Computed values

| Formula | Case | Method | Remark | Energy of the most strongly bound state found (relative to the separated reactants) [eV] | Reaction energy (from the most strongly bound state found to the separated products) [eV] |
|---|---|---|---|---|---|
| 6-fold site of α-AlF3(01-12) | ligand transfer F* + B(CH3)3 → CH3* + BF(CH3)2, which hands CH3 to a top Al atom (originally bonded to 6 F), 1.92 nm² cell | RPBE//r2SCAN+rVV10 | not checked against measurements | 0.25 | 0.24 |
| LaF3(0001) | ligand transfer F* + NbCl5 → Cl* + NbFCl4, which hands Cl to a top La atom (originally bonded to 9 F), 1.33 nm² cell | RPBE//r2SCAN+rVV10 | not checked against measurements | -0.36 | 0.16 |
| fluorinated ZnO(10-10) in the wurtzite structure, 11.9×10¹⁴ F/cm² | ligand transfer F* + ZrCl4 → Cl* + ZrFCl3, which hands Cl to a top Zn atom (originally bonded to 4 F and 1 O), 1.34 nm² cell | RPBE//r2SCAN+rVV10 | not checked against measurements; the surface is metastable, as it has a lower form | -0.71 | 0.10 |
| InF3(01-12) facet | ligand transfer F* + B(CH3)3 → CH3* + BF(CH3)2, which hands CH3 to a top In atom (originally bonded to 6 F), 1.17 nm² cell | ωB97M-V//r2SCAN+rVV10 | not checked against measurements | -1.10 | 1.10 |